C dangling bond (backed by three Si) near the interface of nitrided SiO2 on 4H-SiC(11-20), 0.7 Å into the 4H-SiC from interface 2, total charge 0, reaction: C• + H2 → C-H + H | r2SCAN+rVV10 + transition-state theory with a kT/h prefactor (remark: one path at one site in one model; the same calculation in HSE06 missed its lab check) | log10(kf/s⁻¹) with zero-point energy correction at 125 °C 6.3 | log10(kf/s⁻¹) with zero-point energy correction at 400 °C 9.2 | decadic logarithm of the ZPVE-corrected rate constant of the reverse reaction in s⁻¹ at 125 °C 8.1 | decadic logarithm of the ZPVE-corrected rate constant of the reverse reaction in s⁻¹ at 400 °C 10.3
a Si dangling bond (backed by three Si) near the interface of SiO2 on Si(001), 0.7 Å into the Si from interface 2, total charge 0, reaction: Si• + H2 → Si-H + H | HSE06 + transition-state theory with a kT/h prefactor (remark: one path at one site in one model; the released atom ends up bonded, not free; an end point may not be fully relaxed; more than one step, with one saddle converged; this method missed its lab check) | log10(kf/s⁻¹) with zero-point energy correction at 125 °C -0.5 | log10(kf/s⁻¹) with zero-point energy correction at 400 °C 5.2
near-interface Si dangling bond with three Si neighbours in HfO2/SiO2/Si(001), 0.6 Å into the Si from interface 4, the lower (001) face of Si against SiO2, total charge 0, reaction: Si• + HF → Si-F + H | r2SCAN+rVV10 + transition-state theory with a kT/h prefactor (remark: one path at one site in one model; the released atom ends up bonded, not free; the reactants have a lower arrangement; not checked against measurements) | log10(kf/s⁻¹) with zero-point energy correction at 125 °C -1.7 | log10(kf/s⁻¹) with zero-point energy correction at 400 °C 4.5